Relaxed structures from a DFT study of an O vacancy near the interface of orthorhombic HfO2(100) on amorphous SiO2

They can include metastable forms and reference structures, such as a clean host or a free molecule. Learned potentials proposed many of the starting structures, and made any amorphous part.

A periodic cell (Hf50O173Si37, charge +2), relaxed in r2SCAN:
260
Lattice="11.2608 0 0 0.0512 11.2991 0 0 0 25.829" pbc="T T T"
O 6.728 1.067 0.148
O 2.928 5.996 0.071
O 0.435 6.75 0.192
O 4.992 7.644 0.208
O 9.302 1.899 0.3
O 7.301 8.853 0.258
O 2.486 10.9 0.321
O 4.888 4.137 0.398
Hf 2.421 1.837 0.922
Hf 9.112 4.102 0.929
Hf 1.145 4.975 0.97
Hf 3.566 9.25 1.005
Hf 11.264 8.534 1.107
Hf 5.886 2.779 1.338
Hf 4.625 5.865 1.265
Hf 8.229 7.334 1.315
Hf 6.811 10.676 1.262
Hf 10.446 0.591 1.427
O 8.766 10.706 1.746
O 4.229 1.587 1.778
O 10.897 3.697 1.842
O 6.579 6.163 1.833
O 1.871 8.397 1.817
O 0.951 1.072 2.44
O 2.028 3.35 2.449
O 7.668 3.305 2.407
O 5.298 10.028 2.369
O 8.872 5.566 2.542
O 9.885 7.887 2.466
O 3.147 5.538 2.579
O 4.16 7.838 2.616
O 11.01 10.154 2.64
O 6.457 0.992 2.729
O 0.7 6.133 2.906
O 5.273 4.011 3.014
O 7.481 8.604 2.961
O 3.003 10.659 3.02
O 9.769 1.607 3.108
Hf 4.569 0.489 3.584
Hf 0.254 2.822 3.603
Hf 7.031 5.084 3.612
Hf 2.413 7.292 3.572
Hf 9.229 9.64 3.661
Hf 5.637 8.538 3.929
Hf 7.913 1.792 4.005
Hf 3.408 4.043 3.987
Hf 10.254 6.265 3.986
Hf 1.248 10.818 3.957
O 3.48 1.95 4.465
O 10.289 4.211 4.517
O 5.785 6.473 4.467
O 1.24 8.721 4.481
O 8.064 11.03 4.52
O 0.492 1.265 5.014
O 7.25 3.546 5.043
O 9.523 8.05 5.003
O 5.038 10.297 4.997
O 2.723 5.791 5.079
O 1.656 3.521 5.227
O 8.41 5.795 5.187
O 3.911 8.038 5.231
O 10.656 10.318 5.236
O 6.148 1.283 5.326
O 4.627 4.234 5.734
O 0.15 6.486 5.723
O 6.904 8.769 5.675
O 2.436 11.025 5.721
O 9.106 2.01 5.761
Hf 4.523 6.305 6.247
Hf 0.054 8.578 6.229
Hf 2.269 1.771 6.259
Hf 9.036 4.06 6.268
Hf 6.8 10.83 6.253
Hf 10.297 0.606 6.58
Hf 1.328 5.093 6.645
Hf 8.061 7.378 6.563
Hf 3.617 9.617 6.589
Hf 5.801 2.85 6.653
O 6.352 6.203 7.128
O 1.883 8.492 7.135
O 4.077 1.72 7.188
O 10.863 3.944 7.169
O 8.608 10.771 7.167
O 0.79 1.122 7.587
O 9.828 7.922 7.614
O 5.362 10.186 7.632
O 7.561 3.424 7.724
O 3.109 5.626 7.7
O 8.71 5.649 7.811
O 10.974 10.15 7.796
O 4.23 7.926 7.859
O 6.459 1.141 7.982
O 1.939 3.367 7.961
O 7.463 8.497 8.348
O 9.687 1.722 8.433
O 0.731 6.221 8.361
O 3.031 10.756 8.377
O 5.182 3.917 8.47
Hf 9.156 9.69 8.848
Hf 4.672 0.626 8.936
Hf 0.116 2.857 8.929
Hf 6.862 5.195 8.893
Hf 2.463 7.378 8.861
Hf 10.123 6.386 9.148
Hf 1.177 10.773 9.12
Hf 7.843 1.92 9.343
Hf 5.643 8.648 9.278
Hf 3.359 4.012 9.358
O 5.582 6.526 9.741
O 1.195 8.719 9.672
O 10.206 4.318 9.814
O 3.453 1.937 9.979
O 8.207 11.213 9.969
O 0.577 1.199 10.105
O 9.531 8.126 10.223
O 5.112 10.416 10.224
O 2.653 5.813 10.339
O 10.629 10.32 10.326
O 7.177 3.709 10.448
O 8.309 5.962 10.366
O 3.837 8.144 10.562
O 6.104 1.454 10.655
O 1.533 3.522 10.687
O 11.194 6.512 11.017
O 6.926 8.916 10.966
O 9.06 2.21 11.148
O 2.24 10.804 11.146
O 4.515 4.259 11.152
Hf 0.086 8.613 11.411
Hf 2.108 1.542 11.491
Hf 8.939 4.275 11.457
Hf 4.381 6.353 11.492
Hf 9.889 0.405 11.622
Hf 6.665 10.927 11.645
Hf 8.163 7.543 11.822
Hf 1.16 5.26 11.876
Hf 5.833 3.068 12.148
O 6.307 6.317 12.186
O 1.777 8.118 12.311
Hf 3.297 9.415 12.26
O 10.724 4.001 12.514
O 0.214 1.481 12.623
O 8.397 11.048 12.585
O 9.818 8.182 12.884
O 10.959 10.298 12.877
O 3.417 1.168 12.987
O 8.724 5.803 12.955
O 5.062 10.404 13.022
O 2.931 5.659 13.127
O 6.032 1.308 13.172
O 4.546 7.689 13.204
O 7.41 3.797 13.271
Si 0.132 2.862 13.413
O 1.73 3.335 13.398
O 7.224 8.265 13.537
Si 6.052 7.203 13.59
Si 4.71 0.548 13.752
O 4.451 3.574 13.766
O 0.587 5.958 13.759
Si 10.276 9.311 13.973
Si 7.799 5.161 14.14
O 2.685 9.843 14.149
Si 3.018 3.555 14.428
Si 2.011 6.191 14.399
O 6.479 6.011 14.658
O 10.746 2.693 14.866
O 0.262 8.779 14.856
O 9.163 9.711 15.092
Si 1.84 8.979 15.187
O 2.417 7.444 15.297
O 4.709 0.677 15.397
O 2.815 2.382 15.527
O 8.75 5.023 15.456
O 2.263 4.842 15.553
O 0.436 0.484 15.985
Si 11.193 1.978 16.238
Si 4.092 1.839 16.352
O 5.033 3.193 16.493
O 11.143 5.489 16.534
O 9.396 7.459 16.476
Si 9.557 5.861 16.591
Si 9.195 9.066 16.589
O 1.806 9.64 16.687
O 0.826 3.037 17.046
Si 1.141 4.614 16.985
O 7.488 2.906 17.141
Si 0.599 10.607 17.137
O 9.855 1.777 17.169
O 7.796 9.34 17.406
O 10.432 9.83 17.355
Si 8.409 1.788 17.686
Si 6.062 3.583 17.657
O 3.714 1.438 17.879
O 6.386 5.12 17.967
O 9.001 5.372 18.047
O 0.887 0.18 18.463
O 1.573 4.957 18.5
O 7.893 0.742 18.704
Si 7.635 5.729 18.859
Si 7.208 8.872 18.868
O 5.645 2.776 18.979
O 7.527 7.31 19.015
O 5.635 9.08 19.237
Si 4.318 1.892 19.337
O 1.72 7.247 19.544
O 10.058 0.136 19.998
Si 1.629 5.702 19.981
O 8.049 9.737 19.968
Si 0.421 11.121 19.956
O 4.797 0.595 20.135
O 0.686 9.558 20.106
Si 8.542 11.252 20.06
O 7.648 5.032 20.302
O 3.378 2.737 20.358
Si 1.743 8.468 20.606
O 3.258 9.047 20.593
O 2.973 5.239 20.727
Si 4.874 8.919 20.69
O 1.058 0.68 21.104
O 5.288 4.273 21.197
O 0.501 5.606 21.193
O 7.932 0.786 21.276
O 5.314 7.508 21.34
Si 3.729 3.982 21.39
Si 6.79 4.62 21.622
Si 4.785 0.279 21.74
O 5.363 10.056 21.747
O 1.139 7.977 22.023
O 7.504 3.284 22.168
O 3.323 0.429 22.339
Si 7.31 1.711 22.428
Si 1.766 0.754 22.549
O 5.753 1.303 22.535
Si 0.601 6.534 22.585
O 6.692 5.802 22.72
Si 5.608 7.008 22.86
O 3.441 3.768 22.972
O 1.493 2.223 23.153
O 10.501 6.541 23.483
O 1.768 6.136 23.625
O 4.239 6.617 23.6
O 1.253 10.946 23.599
O 6.29 8.199 23.731
O 8.132 1.381 23.775
Si 2.622 2.926 24.119
Si 2.903 6.899 24.531
O 3.41 1.79 24.934
O 2.734 8.435 25.026
Si 10.235 6.361 25.122
Si 5.931 8.675 25.215
Si 1.164 11.07 25.197
Si 7.931 1.905 25.27
O 1.945 3.595 25.493
O 10.7 4.739 25.493
O 7.435 3.407 25.596
O 5.244 10.096 25.577
O 0.617 1.234 25.74
O 8.658 5.843 25.722
O 9.709 7.911 25.693
O 11.188 10.213 25.824

A periodic cell (Hf50O173Si37, charge +1, net moment 1 μB), relaxed in r2SCAN:
260
Lattice="11.2608 0 0 0.0512 11.2991 0 0 0 25.829" pbc="T T T"
O 11.167 10.216 0.027
O 6.716 1.07 0.109
O 2.882 6.006 0.104
O 4.944 7.64 0.207
O 9.283 1.89 0.276
O 0.366 6.761 0.273
O 7.252 8.849 0.273
O 4.875 4.144 0.389
O 2.458 10.916 0.387
Hf 2.404 1.837 0.945
Hf 9.08 4.102 0.935
Hf 1.106 4.963 0.953
Hf 3.555 9.287 1.068
Hf 11.253 8.56 1.169
Hf 6.808 10.694 1.247
Hf 5.884 2.787 1.322
Hf 4.614 5.868 1.267
Hf 10.429 0.608 1.43
Hf 8.201 7.369 1.384
O 8.758 10.707 1.743
O 4.228 1.599 1.773
O 10.873 3.687 1.832
O 6.553 6.184 1.854
O 1.859 8.415 1.862
O 0.947 1.089 2.447
O 7.665 3.318 2.392
O 2.019 3.384 2.43
O 5.313 10.052 2.38
O 9.887 7.901 2.532
O 3.18 5.562 2.614
O 8.859 5.581 2.563
O 4.155 7.872 2.634
O 6.466 1.015 2.706
O 11 10.184 2.663
O 0.708 6.119 2.924
O 5.281 4.006 3.006
O 7.482 8.621 2.988
O 3.017 10.675 3.026
O 9.765 1.622 3.107
Hf 4.591 0.517 3.591
Hf 0.26 2.843 3.604
Hf 7.027 5.101 3.623
Hf 2.414 7.303 3.595
Hf 9.236 9.663 3.694
Hf 5.634 8.562 3.947
Hf 7.917 1.812 4.003
Hf 3.418 4.063 3.995
Hf 10.26 6.283 4.002
Hf 1.258 10.84 3.97
O 3.479 1.967 4.452
O 10.297 4.222 4.511
O 5.795 6.498 4.465
O 1.242 8.749 4.486
O 8.059 11.056 4.514
O 0.5 1.293 5.021
O 7.264 3.562 5.034
O 9.526 8.08 5.033
O 5.041 10.323 5.005
O 2.735 5.81 5.09
O 1.666 3.545 5.214
O 8.426 5.813 5.193
O 3.919 8.059 5.235
O 10.666 10.347 5.245
O 6.144 1.304 5.299
O 4.646 4.254 5.713
O 0.164 6.513 5.719
O 6.91 8.797 5.68
O 2.442 11.053 5.723
O 9.115 2.026 5.754
Hf 0.067 8.608 6.246
Hf 2.287 1.803 6.263
Hf 9.06 4.08 6.271
Hf 4.547 6.331 6.254
Hf 6.817 10.862 6.258
Hf 10.319 0.64 6.595
Hf 5.826 2.878 6.643
Hf 1.35 5.123 6.643
Hf 8.08 7.409 6.572
Hf 3.631 9.648 6.594
O 6.387 6.214 7.101
O 1.904 8.521 7.118
O 4.098 1.748 7.179
O 10.885 3.966 7.164
O 8.633 10.8 7.151
O 0.825 1.15 7.604
O 9.855 7.947 7.619
O 5.383 10.218 7.633
O 7.598 3.44 7.698
O 3.136 5.652 7.673
O 8.741 5.675 7.817
O 4.258 7.954 7.841
O 10.996 10.188 7.805
O 6.487 1.169 7.946
O 1.969 3.393 7.932
O 0.756 6.253 8.342
O 7.491 8.539 8.329
O 9.728 1.751 8.425
O 5.226 3.949 8.425
O 3.054 10.783 8.373
Hf 4.707 0.654 8.934
Hf 0.165 2.892 8.936
Hf 6.911 5.215 8.885
Hf 2.489 7.419 8.852
Hf 9.177 9.725 8.853
Hf 1.206 10.821 9.14
Hf 10.16 6.421 9.157
Hf 7.884 1.936 9.323
Hf 3.403 4.043 9.332
Hf 5.672 8.689 9.267
O 1.211 8.761 9.648
O 5.665 6.587 9.678
O 10.27 4.353 9.822
O 8.203 11.231 9.924
O 3.486 1.962 9.973
O 0.584 1.247 10.145
O 2.71 5.836 10.241
O 9.553 8.161 10.21
O 5.129 10.448 10.229
O 10.648 10.368 10.338
O 7.26 3.724 10.397
O 8.367 5.976 10.377
O 3.855 8.187 10.521
O 6.136 1.475 10.599
O 1.586 3.557 10.647
O 11.251 6.57 11.006
O 6.959 8.937 10.952
O 9.105 2.23 11.142
O 4.609 4.301 11.056
O 2.25 10.853 11.121
Hf 4.44 6.402 11.42
Hf 0.116 8.663 11.405
Hf 2.158 1.592 11.508
Hf 9.003 4.287 11.469
Hf 6.712 10.951 11.63
Hf 9.975 0.458 11.658
Hf 1.229 5.303 11.845
Hf 8.198 7.562 11.813
Hf 5.884 3.065 12.084
O 6.355 6.358 12.151
O 1.794 8.235 12.301
Hf 3.331 9.486 12.267
O 10.808 4.032 12.529
O 8.451 11.072 12.546
O 0.264 1.532 12.704
O 2.999 5.846 12.822
O 9.863 8.19 12.86
O 10.973 10.33 12.914
O 3.472 1.098 12.952
O 8.76 5.818 12.973
O 5.142 10.388 13.03
O 6.092 1.287 13.111
O 7.454 3.806 13.206
O 4.596 7.753 13.152
O 1.908 3.335 13.315
Si 0.3 2.954 13.444
O 7.273 8.276 13.531
O 4.575 3.483 13.612
Si 6.078 7.239 13.556
Si 4.78 0.54 13.739
O 0.798 5.884 13.788
Si 10.298 9.298 13.979
Si 7.779 5.162 14.105
O 2.692 9.921 14.14
Si 2.28 6.19 14.315
Si 3.2 3.589 14.403
O 6.464 6.022 14.611
O 0.287 8.771 14.846
O 11.037 2.857 14.962
O 9.153 9.645 15.078
O 2.924 4.974 15.182
O 2.523 7.513 15.195
Si 1.867 9.001 15.158
O 4.752 0.669 15.374
O 8.659 4.963 15.464
O 2.928 2.465 15.551
O 0.267 0.436 16.006
O 9.026 1.325 15.992
Si 10.61 1.722 15.98
Si 4.172 1.836 16.358
O 9.434 7.387 16.4
O 5.27 3.047 16.556
Si 9.383 5.806 16.644
Si 9.148 8.986 16.565
O 1.775 9.675 16.667
O 10.802 5.056 17.004
Si 0.509 10.549 17.147
O 7.732 9.188 17.378
O 10.374 9.719 17.361
Si 8.697 1.867 17.486
O 10.362 2.498 17.545
O 7.687 3.068 17.54
Si 6.142 3.505 17.831
O 3.716 1.41 17.865
O 8.687 5.533 18.091
O 6.164 5.082 18.196
Si 10.668 4.086 18.314
O 0.677 0.143 18.489
O 8.466 0.741 18.554
Si 7.058 8.889 18.849
Si 7.393 5.787 19.026
O 5.665 2.622 19.09
O 5.451 8.957 19.144
O 0.745 4.164 19.217
O 7.392 7.366 19.224
Si 4.302 1.777 19.348
O 1.263 6.755 19.58
O 0.811 9.324 19.798
O 7.729 9.934 19.89
Si 0.407 10.861 19.97
Si 8.6 11.275 19.993
O 4.696 0.42 20.098
Si 1.207 5.301 20.3
O 10.111 10.93 20.322
O 3.381 2.604 20.404
O 3.148 8.448 20.431
O 7.556 5.076 20.457
Si 1.576 8.092 20.454
Si 4.736 8.647 20.592
O 2.683 5.022 20.84
O 1.119 0.387 21.103
O 8.043 1 21.102
O 5.145 4.361 21.166
O 5.357 7.34 21.317
Si 3.644 3.876 21.416
O 0.224 5.393 21.591
Si 4.727 0.081 21.69
Si 6.634 4.605 21.712
O 5.064 9.804 21.68
O 0.915 7.887 21.922
O 7.25 3.231 22.257
O 3.342 0.389 22.401
Si 7.298 1.635 22.367
O 5.838 0.963 22.457
Si 1.769 0.635 22.553
Si 0.429 6.554 22.735
O 6.543 5.71 22.89
Si 5.531 6.981 22.895
O 3.438 3.679 23.013
O 1.469 2.128 23.102
O 4.111 6.697 23.591
O 10.345 6.676 23.611
O 1.261 10.873 23.648
O 8.135 1.355 23.728
O 1.641 6.247 23.738
O 6.227 8.192 23.735
Si 2.562 2.85 24.113
Si 2.833 6.959 24.596
O 3.353 1.738 24.952
O 2.668 8.484 25.107
Si 7.924 1.901 25.221
Si 10.155 6.406 25.221
Si 5.886 8.674 25.224
Si 1.155 11.057 25.235
O 1.892 3.575 25.461
O 10.652 4.767 25.496
O 7.432 3.404 25.567
O 5.206 10.098 25.59
O 0.598 1.23 25.743
O 8.605 5.869 25.784
O 9.655 7.955 25.801

A periodic cell (Hf50O173Si37, charge +1, net moment 1 μB), relaxed in r2SCAN:
260
Lattice="11.2608 0 0 0.0512 11.2991 0 0 0 25.829" pbc="T T T"
O 9.644 7.996 0.011
O 11.183 10.236 0.024
O 6.717 1.1 0.09
O 2.871 6.03 0.098
O 4.931 7.658 0.203
O 9.28 1.922 0.267
O 0.355 6.792 0.29
O 7.242 8.861 0.284
O 4.857 4.159 0.4
O 2.475 10.949 0.38
Hf 2.409 1.869 0.924
Hf 9.075 4.135 0.942
Hf 1.096 4.987 0.943
Hf 3.559 9.312 1.068
Hf 11.256 8.591 1.185
Hf 6.809 10.723 1.226
Hf 5.884 2.81 1.328
Hf 4.608 5.891 1.263
Hf 10.428 0.632 1.419
Hf 8.197 7.396 1.41
O 8.757 10.725 1.734
O 4.229 1.611 1.759
O 10.871 3.711 1.827
O 6.544 6.201 1.863
O 1.865 8.439 1.869
O 0.952 1.11 2.434
O 7.669 3.339 2.399
O 2.022 3.408 2.418
O 5.323 10.07 2.368
O 3.193 5.583 2.622
O 8.856 5.604 2.573
O 4.159 7.894 2.636
O 9.896 7.92 2.553
O 6.471 1.036 2.697
O 10.999 10.212 2.663
O 0.715 6.135 2.93
O 5.286 4.009 3.017
O 7.488 8.634 3.007
O 3.023 10.688 3.021
O 9.768 1.64 3.1
Hf 4.596 0.532 3.582
Hf 0.265 2.859 3.596
Hf 7.026 5.115 3.63
Hf 2.419 7.319 3.599
Hf 9.242 9.68 3.702
Hf 5.636 8.577 3.948
Hf 7.921 1.829 4.002
Hf 3.421 4.078 3.996
Hf 10.267 6.298 4.01
Hf 1.264 10.858 3.965
O 3.48 1.978 4.445
O 10.302 4.235 4.512
O 5.797 6.513 4.473
O 1.245 8.765 4.488
O 8.063 11.074 4.515
O 0.506 1.307 5.011
O 7.269 3.576 5.04
O 9.529 8.097 5.045
O 5.046 10.338 4.998
O 2.739 5.824 5.095
O 1.671 3.557 5.212
O 8.431 5.826 5.2
O 3.922 8.072 5.238
O 10.672 10.361 5.246
O 6.148 1.318 5.295
O 4.65 4.265 5.715
O 0.17 6.526 5.725
O 6.912 8.808 5.688
O 2.449 11.063 5.719
O 9.121 2.038 5.753
Hf 0.072 8.621 6.249
Hf 2.292 1.813 6.259
Hf 9.067 4.091 6.273
Hf 4.552 6.342 6.257
Hf 6.822 10.874 6.258
Hf 10.322 0.651 6.594
Hf 5.832 2.889 6.643
Hf 1.356 5.132 6.645
Hf 8.083 7.42 6.578
Hf 3.636 9.659 6.594
O 6.391 6.221 7.108
O 1.91 8.532 7.123
O 4.106 1.755 7.176
O 10.891 3.974 7.166
O 8.637 10.805 7.156
O 0.829 1.156 7.592
O 9.862 7.952 7.626
O 5.389 10.225 7.629
O 7.605 3.447 7.703
O 3.143 5.658 7.676
O 8.744 5.683 7.825
O 4.264 7.962 7.844
O 11.001 10.194 7.804
O 6.499 1.173 7.944
O 1.976 3.399 7.932
O 0.763 6.257 8.347
O 7.497 8.546 8.335
O 9.735 1.756 8.427
O 5.233 3.953 8.428
O 3.063 10.792 8.372
Hf 4.719 0.66 8.929
Hf 0.172 2.895 8.935
Hf 6.917 5.218 8.89
Hf 2.496 7.422 8.856
Hf 9.188 9.725 8.854
Hf 1.215 10.816 9.134
Hf 10.166 6.422 9.163
Hf 7.892 1.943 9.327
Hf 3.41 4.045 9.335
Hf 5.679 8.69 9.271
O 5.672 6.59 9.686
O 1.216 8.758 9.652
O 10.273 4.351 9.826
O 8.227 11.236 9.941
O 3.502 1.964 9.974
O 0.609 1.244 10.123
O 2.717 5.839 10.246
O 9.556 8.161 10.217
O 5.144 10.452 10.221
O 10.661 10.364 10.339
O 7.266 3.726 10.403
O 8.374 5.973 10.392
O 3.863 8.19 10.53
O 6.147 1.476 10.596
O 1.597 3.554 10.65
O 11.257 6.568 11.008
O 6.965 8.934 10.961
O 9.11 2.229 11.149
O 4.616 4.302 11.058
O 2.26 10.841 11.122
Hf 4.446 6.401 11.428
Hf 0.119 8.659 11.41
Hf 2.171 1.578 11.499
Hf 9.006 4.287 11.482
Hf 6.713 10.949 11.63
Hf 9.957 0.442 11.652
Hf 1.235 5.301 11.844
Hf 8.199 7.554 11.826
Hf 5.891 3.066 12.087
O 6.36 6.345 12.16
O 1.797 8.225 12.307
Hf 3.331 9.478 12.281
O 10.818 4.023 12.52
O 8.444 11.069 12.563
O 0.275 1.51 12.664
O 3.008 5.83 12.831
O 9.871 8.17 12.864
O 10.96 10.318 12.924
O 3.471 1.081 12.96
O 8.765 5.803 13.005
O 5.148 10.379 13.029
O 6.091 1.283 13.102
O 7.458 3.794 13.22
O 4.602 7.741 13.164
O 1.904 3.309 13.329
Si 0.299 2.923 13.414
O 7.275 8.262 13.541
O 4.572 3.474 13.614
Si 6.084 7.221 13.569
Si 4.787 0.531 13.738
O 0.801 5.878 13.78
Si 10.3 9.274 13.989
Si 7.788 5.141 14.141
O 2.696 9.904 14.158
Si 2.279 6.177 14.317
Si 3.199 3.57 14.409
O 6.467 6.006 14.624
O 10.981 2.776 14.907
O 0.293 8.747 14.851
O 9.154 9.597 15.093
O 2.904 4.953 15.191
O 2.526 7.494 15.207
Si 1.869 8.983 15.174
O 4.778 0.661 15.371
O 8.633 4.916 15.52
O 2.952 2.45 15.566
Si 10.559 1.639 15.929
O 0.222 0.362 15.981
O 8.982 1.271 16.031
Si 4.21 1.827 16.36
O 9.372 7.328 16.444
O 5.303 3.043 16.555
Si 9.129 8.932 16.578
Si 9.404 5.742 16.697
O 1.766 9.655 16.684
O 10.916 5.12 16.809
Si 0.477 10.504 17.155
O 10.397 2.529 17.443
O 7.716 9.179 17.38
O 10.368 9.642 17.378
Si 8.743 1.873 17.526
O 7.703 3.033 17.593
Si 0.225 3.912 17.708
Si 6.17 3.522 17.828
O 3.769 1.385 17.867
O 6.259 5.106 18.142
O 8.832 5.408 18.178
O 0.598 0.133 18.484
O 8.624 0.753 18.617
Si 7.076 8.843 18.856
Si 7.494 5.744 19.031
O 5.655 2.689 19.106
O 5.464 8.851 19.134
O 7.51 7.334 19.209
O 0.239 4.178 19.298
Si 4.336 1.778 19.352
O 1.028 6.702 19.558
O 0.981 9.343 19.768
O 7.685 9.947 19.879
Si 0.413 10.823 19.976
Si 8.641 11.229 20.026
O 4.785 0.441 20.109
Si 0.915 5.265 20.311
O 3.157 8.091 20.306
O 3.359 2.576 20.373
Si 1.55 7.997 20.398
O 10.121 10.748 20.368
O 7.491 5.026 20.474
Si 4.692 8.508 20.541
O 2.413 4.893 20.738
O 1.09 0.399 21.096
O 8.107 0.975 21.131
O 4.967 4.516 21.072
Si 3.512 3.896 21.344
O 5.441 7.312 21.327
O 4.785 9.709 21.618
Si 4.697 0.006 21.675
Si 6.472 4.569 21.658
O 0.061 5.414 21.673
O 0.895 7.883 21.881
O 6.912 3.104 22.142
O 3.344 0.486 22.361
Si 7.244 1.554 22.353
Si 1.761 0.661 22.538
O 5.919 0.653 22.505
Si 0.379 6.601 22.756
O 6.456 5.61 22.905
Si 5.528 6.947 22.908
O 3.365 3.722 22.955
O 1.427 2.145 23.091
O 4.079 6.738 23.572
O 10.316 6.78 23.65
O 1.292 10.887 23.641
O 8.133 1.462 23.706
O 1.608 6.288 23.74
O 6.248 8.15 23.747
Si 2.525 2.886 24.084
Si 2.811 6.99 24.593
O 3.34 1.786 24.92
O 2.651 8.512 25.114
Si 7.919 1.95 25.213
Si 10.139 6.453 25.245
Si 5.888 8.677 25.219
Si 1.171 11.075 25.228
O 1.867 3.607 25.439
O 10.637 4.808 25.492
O 7.423 3.445 25.584
O 5.211 10.108 25.567
O 0.603 1.248 25.731
O 8.594 5.906 25.799
